DFT results

SrCu₂(SeO₃)₂Cl₂(101) surface (P2₁, monoclinic), outermost layer CuCl, subsurface SeO, from the bulk band edges
functional: hybrid DFT (HSE06)
ionization potential: 7.6 eV

CsCl-type PdIn, dilute solid solution of silicon
functional: DFT (r2SCAN)
remark: it replaces In
ΔH_sol at saturation: 0.89 eV
volume change ΔV: -4.2 Å³ per solute atom

CrₓFe₁₋ₓB₄ (x = 0.5) (Pnnm, orthorhombic), random solid solution
functional: DFT (r2SCAN)
average volume per atom: 7 Å³/atom

zinc-blende AlAs (F-43m), As vacancy
functional: hybrid DFT (HSE06)
(3+/+) thermodynamic transition level above the valence band edge: 0.33 eV
(3+/+) thermodynamic transition level below the conduction band edge: 1.76 eV
(+/-) thermodynamic transition level above the valence band edge: 1.29 eV
(+/-) thermodynamic transition level below the conduction band edge: 0.80 eV